A sheet of SnGeBi4Se8 was studied in DFT (LDA) (remark: doubtful), where its work function equals 5.8 eV.